TaNbGe2Si2 (Amm2) | r²SCAN+SOC | density of states N(E) averaged over approximately EF ± 0.2 eV: 0.278 states/eV per atom
Tl3VSe4 (I-43m), biaxial ε∥ = +4.5%, (111) plane | DFT-PBEsol | lowest zone-center optical phonon frequency (negative if imaginary): 28.96 1/cm | ⟨ε∞⟩: 9.647 | orientationally averaged refractive index in the long-wavelength limit: 3.106
PbZnHg2S4 (I-42m) | DFT-r2SCAN | εs: 17.4
NaLiZrF6 (P312) | AM05 (remark: doubtful) | conduction-band effective mass: 5.88 m_e